DFT results

We ran r2SCAN ΔSCF on r2SCAN+rVV10 geometries on an O atom (in C4H12NO3Si; bonded to 2 O; accepting an H bond from O) of the adsorbed product of the step O-SiH2(NEt2)* + O3 → O-SiH2(NEtCHMe-OOOH)* (earlier: SiH2(NEt2)2 binds at O-H and loses NEt2 as HNEt2) on α-cristobalite SiO2(101) with 4.9 single silanols per nm² (coverage 0.61 per nm²) (remark: not checked against measurements; the product may have lower forms) and found that its initial-state part of the O 1s shift (relative to O bonded to 2 O in gaseous O3) is -4.21 eV.
When an O atom (bonded to Mo, and to Hf of the surface; one of 2 alike) of intact adsorbed MoO2Cl2 on amorphous HfO₂ with 6.7 F atoms/nm² (surface concentration Γ = 0.84 nm⁻²) is calculated with r2SCAN ΔSCF on r2SCAN+rVV10 geometries (remark: not checked against measurements; one small patch, and a learned potential made the glass; the surface is metastable, as it has a lower form; at best metastable, as a reacted form is lower), the initial-state component of the O 1s binding energy shift with respect to O bound to Mo in gaseous MoO₂Cl₂ is 1.22 eV.
When an O atom (in C3NiO3; bonded to C; one of 3 alike) of the adsorbed product of the step Ni(CO)4 → Ni(CO)3* + CO on hydroxylated α-Al2O3(0001), with 15.3 bridging OH per nm² (coverage 0.73 per nm²) is calculated with r2SCAN ΔSCF on r2SCAN+rVV10 geometries (remark: its lab check passed, but had no case like this; the product may have lower forms), the initial-state O 1s chemical shift referenced to the substrate signal is 3.73 eV.